Calculated properties

Task: estimate the r2SCAN+SOC result for La2AlSi(110) surface in P2_1/m (10.0 Å film).
Answer: N(E) within ~0.2 eV of EF 0.602 states/eV per atom

Task: estimate the PET-OMAD-S (machine-learned potential) result for Ca3SiN3 in R-3.
Answer: E_f -1.22 eV atom⁻¹

Q: What does optPBE-vdW give for TbIr2Si2(100) surface in P4/nmm (6.1 Å film) (remark: doubtful: it includes the strain energy of another functional's geometry)?
A: The specific surface energy is 1.71 J m-2.

Task: estimate the DFT-HSE06 result for molybdenum replacing niobium (Mo(Nb)) in VTa2NbC4 in R-3m (1 in 4).
Answer: N(E) within ~0.4 eV of EF 0.292 states/eV per atom